Within r2SCAN with HSE06 band edges, a H<sub>i</sub> center in CuMg<sub>2</sub>GaSe<sub>4</sub> (I-42m) (Δμ at the growth limit of lowest defect ΔH<sub>f</sub>) (remark: further charges may be stable) is found to have a formation energy in the +1 charge state with the Fermi level at the valence band maximum of 0.61 eV, a formation energy in the 0 charge state with the Fermi level at the valence band maximum of 2.04 eV and a formation energy in the -1 charge state with the Fermi level at the valence band maximum of 3.29 eV.

Within DFT-r2SCAN, a small electron polaron in K<sub>3</sub>(SeO<sub>4</sub>)F (I4/mcm) is found to have a self-trapping energy E<sub>ST</sub> of 1.47 eV, a level position below the CBM of 4.11 eV, a structural distortion energy ΔE<sub>dist</sub> of 2.64 eV and a barrier height for site-to-site hopping of 0.96 eV.